Simulation summary

ωB97M-V//ωB97X-D3(BJ) predicts that the gas-phase dissociation GaMe(NH3)⁺ → GaMe + NH3⁺ (remark: not checked against measurements) has a fragmentation energy at 0 K of 3.74 eV. ωB97M-V//ωB97X-D3(BJ) predicts that the gas-phase dissociation RhCp(NCMe)⁺ → Rh(NCMe) + Cp⁺ (NCMe: acetonitrile) (remark: not checked against measurements) has a fragmentation energy at 0 K of 5.79 eV. ωB97M-V//ωB97X-D3(BJ) gives the gas-phase dissociation GaMe2(NCO)⁻ → GaMe(NCO) + CH3⁻ (remark: not checked against measurements) a fragmentation energy at 0 K of 3.68 eV. ωB97M-V//ωB97X-D3(BJ) gives the gas-phase dissociation PCl2(NEt2)⁻ → PCl2⁻ + NEt2 (remark: not checked against measurements) a fragmentation energy at 0 K of 2.28 eV.